DFT results

rhombohedral Hf2CN (R-3m), neutral antisite C on the N sublattice, 28-atom simulation cell
functional: r2SCAN
mean outward NN displacement Δr around the defect: -0.014 Å
maximum host-atom displacement: 0.017 Å

AlIn3O6 (R3), neutral H interstitial, 40-atom cell
functional: PBE
calculated largest energy gap near the Fermi level: 1.469 eV
calculated energy gap between occupied and unoccupied states: 0.000 eV

(001)-oriented monoclinic FeTi2S4 surface (C2/m), t_film = 5.0 Å
functional: MACE-MPA-0 (machine-learned potential)
γ_surf: 1.19 J/m^2

(010)-oriented orthorhombic KScBr4 surface (Cmmm), t_film = 10.6 Å
functional: HSE06
calculated minimum direct energy gap: 3.908 eV